First-principles data

| crystal | symmetry | case | functional | remark | result |
|---|---|---|---|---|---|
| NaAgCdGeO$_4$ | I$\bar{4}$ | at the lattice parameters of NaAgCdPbO$_4$ | r²SCAN | - | calculated E$_{gap}$ 0.9 eV |
| In$_2$AlGaB$_2$P$_6$ | P1 | - | PBEsol | - | calculated E$_{gap}$ 0.4 eV |
| Ru$_4$ZrGe$_3$ | Im$\bar{3}$m | - | r2SCAN+D3(BJ) | - | average volume per atom 14 Å³ per atom |
| IrPdO4 | Cmmm | +2.25% biaxial strain in the (001) plane | HSE06 | - | calculated E$_{gap}$ 0.0 eV |
| SnSi$_7$ | R3m | at the lattice parameters of GeSi$_7$ | r²SCAN | - | density of states N(E) averaged over approximately E$_F$ ± 0.2 eV 0.066 states/eV per atom |
| trigonal BaSi2 | P-3m1 | at 4 GPa | r²SCAN | - | phonon contribution to the basal-plane electrical resistivity at 300 K 21.48 μΩ cm; phonon-limited resistivity along the c axis at 300 K 42.23 μΩ cm; electron-phonon coupling parameter 0.393; electronic MFP λ$_e$ (T = 300 K) 8.808 nm |
| Nb$_2$AgC | R$\bar{3}$m | - | LDA | - | density of states N(E) averaged over approximately E$_F$ ± 0.2 eV 0.487 states/eV per atom; mean magnitude of the group velocity on the Fermi surface 4.545 10⁵ m/s |
| BeCdSe$_2$ | Cm | at a pressure of 0.5 GPa | r²SCAN | without LO-TO splitting | highest phonon wavenumber at q = 0 (without LO–TO splitting) 500 1/cm |
| KRbHgTe | F$\bar{4}$3m | - | SevenNet-0+D3(BJ) (machine-learned potential) | without LO-TO splitting | highest phonon wavenumber at q = 0 (without LO–TO splitting) 97 1/cm |
| ZnCd$_3$Se$_4$ | P$\bar{4}$3m | - | PBEsol | - | heat of formation -0.6 eV atom⁻¹ |
| CoNiO3 | R-3 | - | CHGNet 0.3.0 (machine-learned potential) | - | lowest zone-center optical phonon frequency (negative if imaginary) 123.3 1/cm |
| K2CaMgAs2 | P-4m2 | - | r2SCAN+rVV10 | - | average electron effective mass 0.19 m₀ |
| RaPbSe2 | R-3m | - | rSCAN | - | average volume per atom 35 Å³ per atom |
| Nb$_2$O$_2$IBr$_3$ | P1 | under uniaxial strain of +3% in the [010] direction | r2SCAN+D3(BJ) | without LO-TO splitting | highest phonon wavenumber at q = 0 (without LO–TO splitting) 479 1/cm |
| Si$_3$GeSn$_2$ | P3m1 | - | HSE06 | - | calculated min. direct gap 0.412 eV; G$_{VRH}$ 47.26 GPa; VRH Young's modulus 115.6 GPa; elastic tensor component C$_{11}$ 137.3 GPa; elastic tensor component C$_{12}$ 37.16 GPa; elastic tensor component C$_{13}$ 31.41 GPa |
| Ba$_2$AlNbO$_6$ | Fm$\bar{3}$m | under uniaxial strain of +1.2% in the [111] direction | PBEsol | without LO-TO splitting | highest phonon wavenumber at q = 0 (without LO–TO splitting) 752 1/cm |